Crystal	Case	Theory	Remark	Zero-point contribution to the reaction energy, to separated products [eV]
Ge(111) with a single bromine atom chemisorbed on each first-layer germanium atom	etch step (*Ge)2GeBr2 → the surface without it + GeBr2(g) (GeBr2 leaving; once the site has reacted with 1 HBr), periodic slab with a lateral area of 1.25 nm²	r2SCAN+rVV10	includes the relief of any strain from the step before; includes the strain of a crowded layer	-0.07